Compound  Space group  System  Method  Remark  Result
D019 Cd3Mg  -  (0001) surface, film thickness 5.0 Å  GGA-PBE  -  DOS near EF (about ±0.2 eV) 0.331 states/eV per atom
WMoTe4  C2/m, monoclinic  atomically thin sheet, 4 monolayers  rVV10  -  avg. NN distance rNN 2.765 Å; vertical height h between the lowest and highest atoms 25.03 Å; mean interlayer d-spacing 7.124 Å
Ag3Sb  Pmm2  Cd substituting for Ag (site 3 of 3), 16.7% Cd  GGA-PBE  -  unit-cell edge length a 3.231 Å; b-axis lattice constant 4.697 Å; c-axis lattice parameter 5.506 Å; average distance from the dopant site to its 12 nearest neighbors 3.080 Å; relative change in volume per atom 3.632 %
TaGe2  -  (0001)-oriented slab, around 9 angstroms thick, outermost tantalum swapped out for tungsten  BLYP  doubtful: the average over energy may be far from the value at the Fermi level itself, and can even change the other way  DOS near EF (about ±0.2 eV) 0.619 states/eV per atom